DFT results

rev-vdW-DF2 run on Ta2NbS6 (C2/m) finished: crystal density = 6.04 g cm⁻³, E_compound − E_competing phases = 21 meV/atom, total DOS at the Fermi energy = 0.40 per eV per atom
r2SCAN meta-GGA run on (0001) Bi4Au7CoSb12 surface (R-3), NSP calculation (remark: perhaps lowered by a distortion) finished: E_surf = 0.51 J/m^2
r2SCAN meta-GGA run on Cr2Te4O11 (P21) finished: shear modulus μ = 35 GPa, modulus of elasticity in tension = 87 GPa
HSE06 (on a learned potential's structures, which DFT didn't relax again where its forces were small, with any size correction from that potential's own relaxations, and in HSE06's lattice) run on Li2HfO3 (C2/c), ion: Cu, by: interstitial, directions: 1 finished: HSE06-calculated migration energy Em of Cu_i along the easiest route = 0.24 eV
r2SCAN meta-GGA run on GaRh2RuMnSi (P3m1) finished: crystal density = 9.63 g cm⁻³, E_compound − E_competing phases = 29 meV/atom, cohesion energy = 5.32 eV per atom, total DOS at the Fermi energy = 0.21 per eV per atom
r2SCAN meta-GGA run on Zn28Ir28B (P3), NSP calculation finished: atomic volume = 13.8 Å³/atom
r2SCAN meta-GGA run on RuCa3O (Pm-3m) finished: atomic volume = 20.5 Å³/atom
HSE06+D3 run on CdAg2SiTe3S (Cm) finished: enthalpy of formation = -0.25 eV per atom
r2SCAN meta-GGA run on Ta8Cu7Hg2 (I4/mmm) finished: enthalpy of formation = 0.10 eV per atom
r2SCAN meta-GGA run on Hg2Nb3B4 (P-3m1) finished: enthalpy of formation = -0.52 eV per atom
r2SCAN meta-GGA run on Zn2Rh3Ti (P4/nmm) finished: bulk modulus K = 207 GPa
HSE06 hybrid DFT run on BeGaBr3 (P21/c) finished: computed direct band gap = 4.09 eV